First-principles data

When F-43m 3C-SiC with B impurities filling 3.12% of the Si sites (N_B = 1.5×10²¹ cm⁻³) (non-SOC calculation, ordered array of neutral impurities, host at its undoped r2SCAN lattice constants) is calculated with HSE06 on r2SCAN geometries (remark: not checked against measurements), the rms hole–defect scattering matrix element of the dopant multiplied by supercell volume Ω, for q = 0.72 Å⁻¹ at 0.16 eV from the valence band maximum is 25 eV Å³.
We ran a collision-limit estimate on ωB97M-V//PBE0-D3(BJ) on the gas-phase reaction Ir(thd)3 → Ir(thd)2 + thd (thd: 2,2,6,6-tetramethyl-3,5-heptanedionato) (remark: not checked against measurements) and found that its log10 of the upper-bound first-order rate constant (s⁻¹) in the high-pressure limit at 200 °C is -14.5, its log10 of the upper-bound first-order rate constant (s⁻¹) in the high-pressure limit at 300 °C is -7.9 and its log10 of the upper-bound first-order rate constant (s⁻¹) in the high-pressure limit at 400 °C is -3.3.
When the Σ3 (111)[1-10] symmetric tilt grain boundary in rock-salt MgO is calculated with HSE06 (remark: not checked against measurements), the excess energy of the grain boundary per unit area is 0.685 J/m².
We ran transition-state theory on PBEsol with r2SCAN+rVV10's prefactor on a single Cu adatom on one pseudomorphic layer of Re grown on Ru(0001) (remark: not checked against measurements; the added element's arrangement is assumed) and found that its hop frequency per pathway in the easiest direction at 25 °C is 8.7e+09 s⁻¹, its hop frequency per pathway in the easiest direction at 100 °C is 2.6e+10 s⁻¹ and its hop frequency per pathway in the easiest direction at 250 °C is 9e+10 s⁻¹.
We ran RPBE on migration of the Zn_Mo–Vac_Mo pair in bcc molybdenum (path: the lowest for long-range travel) (remark: the same calculation in PBEsol missed its lab check) and found that its lowest principal component of the activation elastic dipole tensor, transition state minus the orientation average of the ground state (positive if the crystal expands) is -2.8 eV, its middle eigenvalue of ΔP = P_saddle − ⟨P_ground state⟩, with ⟨ ⟩ the average over orientations (positive for lattice expansion) is 2.1 eV and its largest principal value of the saddle-point elastic dipole tensor relative to the orientationally averaged ground-state dipole tensor (positive for lattice expansion) is 3.0 eV.
When gaseous YCl3(OH2) (name: aquatrichloroyttrium) is calculated with binary-encounter-Bethe (BEB) theory on Hartree-Fock orbitals with an ωB97M-V threshold (remark: not checked against measurements; Hartree-Fock's electronic state may differ from DFT's), the total electron ionization cross section at 12 eV is 0.110 Å², the total electron ionization cross section at 15 eV is 2.31 Å², the total electron ionization cross section at 20 eV is 6.07 Å², the total electron ionization cross section at 30 eV is 10.8 Å², the total electron ionization cross section at 50 eV is 14.6 Å² and the total electron ionization cross section at 70 eV is 15.4 Å².
When an O atom (bonded to 4 In at 2.11 to 2.44 Å) in amorphous In2O3 (melt-quench model no. 4, without defects) is calculated with r²SCAN (remark: such values missed their lab check; a learned potential made the glass), the nuclear quadrupole coupling constant C_Q of ¹⁷O is -2.87 MHz and the EFG tensor asymmetry is 0.81.
We ran transition-state theory on HSE06-D3(BJ)//r2SCAN+rVV10 on H2O adsorbed on a full inhibitor layer of acetic acid (bound by AcOH + OH* → C2H3O2* + H2O; 4.5 per nm²) on hydroxylated m-ZrO2(-111) slab carrying 4.5 bridging OH per nm² (lateral cell area: 1.33 nm²) (remark: r2SCAN+rVV10 missed its lab check on layers' densities and losses) and found that its E_a(molecular desorption, 250 °C) in the Arrhenius rate law is 1.02 eV, its log10 of the rate coefficient for molecular desorption in s⁻¹ at 150 °C is 4.3, its log10 of the rate coefficient for molecular desorption in s⁻¹ at 250 °C is 6.6, its log10 of the rate coefficient for molecular desorption in s⁻¹ at 350 °C is 8.2 and its log10 of the rate coefficient for molecular desorption in s⁻¹ at 450 °C is 9.3.
When a nearest-neighbor Ti_Si–O_i pair in 4H-silicon carbide (4H polytype, charge 0, Cs symmetry, atom: the defect's O, with 1 C, 1 Si and 1 Ti as neighbours) is calculated with r²SCAN (remark: the structure may be metastable in r2SCAN), the Einstein frequency along the stiffest axis (all other atoms fixed) is 1022 1/cm, the middle principal Einstein frequency of the atom with the rest of the lattice held fixed is 627 1/cm and the single-atom vibrational frequency in the softest direction with all other atoms frozen is 254 1/cm.
We ran r2SCAN molecular dynamics on the recoil ejection of Cl from the surface of initially bare Si(100), with buckled dimers (p(2×2)), then modified (added HCl: 5.1 per nm²) (kick along the outward normal to the Cl atom, which has 1 Cl-Si bond to the surface and is outermost, 1.18 nm² cell at 0 K, one trajectory after a recoil of 5.14 eV) and found that its force pulling the Cl atom back toward the surface at 10.11 fs is 2.73 eV/Å, its force pulling the Cl atom back toward the surface at 22.4 fs is 2.41 eV/Å, its force pulling the Cl atom back toward the surface at 35.6 fs is 1.90 eV/Å, its force pulling the Cl atom back toward the surface at 55.4 fs is 1.08 eV/Å and its force pulling the Cl atom back toward the surface at 79.6 fs is 0.43 eV/Å.
We ran LAK on r2SCAN geometries on a Zn atom (bonded to 4 O; 3.94 Å from the defect) at an O vacancy holding two H (charge 0; as two H on metals; the missing O was bonded to 1 In, 1 Ga and 1 Zn; nearest metals Ga at 1.9 Å, Zn at 2.3 Å, In at 2.5 Å, Ga at 2.8 Å and Ga at 3.1 Å) in amorphous InGaZnO4 (remark: such values missed their lab check; a learned potential made the glass; includes a lasting rearrangement of the glass; the sign means little, as η is near 1) and found that its ⁶⁷Zn quadrupolar coupling constant C_Q is -16.2 MHz.
We ran HSE06 on near-interface N vacancy in Si4O5N2/Si(001) (interface 1, depth 4.1 Å into a-Si4O5N2, 3 silicon neighbors) (remark: one site in one model; the defect moves or rebonds away from this site; includes a wider rearrangement of the stack; this method missed its lab check) and found that its +1/-1 CTL with respect to the VBM of Si is 0.87 eV, its E_C − E_t (+1/-1, Si) is 0.26 eV, its defect level (+1/-1) above E_V of a-Si4O5N2 is 3.24 eV and its trap level (+1/-1) below E_C of a-Si4O5N2 is 2.76 eV.
We ran r2SCAN+rVV10 on the reaction Ni(hfac)* + Cl* + Hhfac(g) → Ni(hfac)2* + HCl(g) at a top Ni atom (originally bonded to 5 Cl) on (10-14) facet of NiCl2 (lateral cell area of 1.44 nm²) (remark: not checked against measurements; crowded by its periodic images) and found that its reaction energy ΔE for taking up the ligand is 0.05 eV.
When the bcc Ta(110) / C11b MoSi2(110) junction (layers listed bottom to top, 7:3 commensurate supercell, up to 1.6% strain, close-packed directions misaligned by 6° between successive crystals) is calculated with PBEsol with spin–orbit coupling + Landauer transport (remark: the same calculation in r2SCAN missed its lab check on sharp joins of pure metals; an idealized interface; sensitive to the cell, as the crystal has few channels), the area-normalized resistance is 7.79 fΩ m², the 1 − T̄ for electrons incident from the lower Ta (T̄ = mean transmission probability) is 95.4 %, the averaged electron reflection probability from the overlying MoSi2 side is 31.4 % and the specific Landauer conductance (per unit area) is 0.08128 ×10¹⁵ S/m².
When the acid dissociation [Sn(C2H3N3)(H2O)3]²⁺ ⇌ [Sn(C2H3N3)(OH)(H2O)2]⁺ + H⁺ in water (ligand, in any protonation state: 1,2,4-triazole) is calculated with LC-ωPBE-D3(BJ)/SMD//B3LYP-D4 with no outer waters and a literature proton hydration energy (remark: the same calculation in ωB97M-V/SMD missed its lab check; the method's mean absolute error on like measurements is 4.1 log units), the pKa (25 °C) is 1.8.
When the reaction AcOH → OAc* + H* (by O-H scission; AcOH = acetic acid) on OH-terminated disordered RuO2 layer on Ru(0001) at 3.8 OH/nm², modelling native ruthenium oxide (lateral cell area: 1.57 nm²) is calculated with r2SCAN+rVV10 (remark: this method missed its lab check on barriers; a lower path may exist; one patch of a glass that a learned potential made; the saddle may be that of another motion), the activation barrier from the adsorbed state is 0.53 eV and the apparent activation energy relative to the separated reactants is -0.97 eV.
We ran PW6B95-D3(BJ)//ωB97X-D3(BJ) on gas-phase protolytic ligand exchange between TiBr4 and (CH3)2NNH2 forming Ti(CH3N(CH3)NH)Br3 and HBr (remark: the same calculation in ωB97M-V missed its lab check on transition metals' reaction enthalpies) and found that its Δ_rH(298 K) is -8.0 kJ mol⁻¹.
We ran r2SCAN+rVV10 on Al-doped tetragonal (P42/nmc) ZrO2 with Al on 6.25% of cation sites and compensating vacancies on 1.56% of O sites (-1% biaxial strain relative to the polar phase's (001) plane, lowest-energy orientation for this phase, one Zr30Al2O63 SQS cell) and found that its mean Z* of Al is 3.26 e, its mean Z* of Zr is 5.36 e and its mean Z* of O is -2.66 e.
We ran LDA on r2SCAN+rVV10 geometries on a free-standing (111) film of 3 cation layers cut from polar orthorhombic (Pca21) HfO2 (polar axis c, with 1 × (F⁻ added on the positive face and O replaced by F on the negative face) per 45 Å² cell) (remark: not checked against measurements) and found that its surface energy σ (mean of both faces, relative to the crystal and free HF and H2O at 0 K) is 1.04 J/m², its total energy referenced to the monoclinic (P21/c) bulk crystal and isolated HF and H2O at T = 0 K is 536.6 meV per cation, its parent-crystal ΔE vs. bulk monoclinic (P21/c) is 48.6 meV per cation, its reaction energy per pair of surface charges added to the bare film, consuming HF and releasing H2O (negative = favorable) is -3.050 eV and its vacuum level offset ΔE_vac (positive polar face minus negative polar face) is 0.49 eV.
We ran transition-state theory on r2SCAN+rVV10 on TiI4 adsorbed on OH-terminated amorphous SiO2 (4.1 OH nm⁻²) (lateral cell area: 1.45 nm²) (remark: not checked against measurements; one patch of a glass that a learned potential made; the slab has a lower form) and found that its E_a(molecular desorption, 250 °C) in the Arrhenius rate law is 0.70 eV, its log10 of the attempt frequency for molecular desorption in s⁻¹ at 250 °C is 18.3, its log10 of the rate coefficient for molecular desorption in s⁻¹ at 150 °C is 10.0, its log10 of the rate coefficient for molecular desorption in s⁻¹ at 250 °C is 11.6 and its log10 of the rate coefficient for molecular desorption in s⁻¹ at 350 °C is 12.6.
We ran r2SCAN+rVV10 on a short-circuited thin-film capacitor of (001)-oriented P4mm KNbO3 contacted by the MoO2 planes of two SrMoO3(001) electrodes (17 cation planes thick, ending in KO, cubic perovskite SrMoO3 strained to fit the film, abrupt single-domain model, planes counted from the interface that the polarization points away from) (remark: not checked against measurements) and found that its out-of-plane polar offset Δz(cation–anion) at cation plane 1 is 0.10 Å, its out-of-plane polar offset Δz(cation–anion) at cation plane 2 is 0.14 Å, its out-of-plane polar offset Δz(cation–anion) at cation plane 3 is 0.09 Å, its out-of-plane polar offset Δz(cation–anion) at cation plane 4 is 0.14 Å, its out-of-plane polar offset Δz(cation–anion) at cation plane 5 is 0.09 Å and its out-of-plane polar offset Δz(cation–anion) at cation plane 6 is 0.14 Å.
When 4H-SrTiO3 (no external stress) is calculated with PBEsol (remark: not checked against measurements; the 4H hexagonal cell's phonons weren't tested), the energy relative to perovskite is 413.5 meV per formula unit.
When polar orthorhombic (Pca21) ZrO2 with Ca on 3.12% of the cation sites and compensating vacancies on 1.56% of the O sites (clamped to the polar phase's (111) plane at +3% biaxial strain, in its own lowest orientation, one quasi-random Zr31CaO63 cell) is calculated with LDA (remark: not checked against measurements), the calculated energy band gap (counting any defect levels) is 3.56 eV.
When antipolar Pbca-Hf0.5Zr0.5O2 with 3.12% of the host cations replaced by calcium and 1.56% of the oxygen sites left vacant to compensate (fully relaxed Zr16Hf15CaO63 supercell, one special quasi-random structure) is calculated with r2SCAN+rVV10, the effective number of nearest neighbors of Ca is 6.0, the average bond length of Ca is 2.303 Å, the effective number of nearest neighbors of Hf is 6.7, the average bond length of Hf is 2.128 Å, the effective number of nearest neighbors of Zr is 6.7 and the average bond length of Zr is 2.147 Å.